α-quartz SiO2(10-10) with 7.6 vicinal silanols per nm², band of the Si-O stretch of OH bonded to Si (the higher in wavenumber of 2 such; 3 modes per cell) at the reacting site before the step O-H* + HfCl4 → O-HfCl3* + HCl, 1.3 nm² cell / DFT (PBEsol) (remark: not checked against measurements) / IR intensity per cell with the field normal to the surface: 270 km/mol
aqueous conversion of [Ce(C3H6NO2)(H2O)7]²⁺ (capped square antiprismatic, doublet, ligand bound by 1 amine N and 1 carboxyl O) to [Ce(C3H6NO2)(H2O)7]²⁺ (dodecahedral, doublet, ligand bound by 1 carboxyl O), ligand, in any protonation state: L-alaninate / r²SCAN-D4/SMD//B3LYP-D4 with no outer waters (remark: not checked against measurements; Ce's f orbital was held fixed, which can move it by several kJ/mol) / standard Gibbs energy change (ΔG°, 25 °C): 5.3 kJ mol⁻¹
ordered Mg0.75Cd0.25Te [#215], Si_i, ordered alloy / G0W0@r²SCAN + r²SCAN+rVV10 relaxation energies (remark: a lower state may be missing; spin-orbit coupling matters here, and is left out; the host's gap may be too narrow; not converged with the cell's size; not checked against measurements) / E(2+/+) - E_VBM: 1.59 eV / E(+/0) - E_VBM: 1.74 eV / E(0/-) - E_VBM: 2.87 eV
gaseous SnF(NH2)2, name: diamidofluorotin / binary-encounter-Bethe (BEB) theory on G0W0 levels//ωB97X-D3(BJ) (remark: not checked against measurements) / electron-impact total ionization cross section (TICS) at 10 eV: 0.139 Å² / electron-impact total ionization cross section (TICS) at 12 eV: 0.615 Å² / electron-impact total ionization cross section (TICS) at 15 eV: 1.69 Å² / electron-impact total ionization cross section (TICS) at 20 eV: 3.92 Å² / electron-impact total ionization cross section (TICS) at 30 eV: 7.12 Å² / electron-impact total ionization cross section (TICS) at 50 eV: 9.87 Å²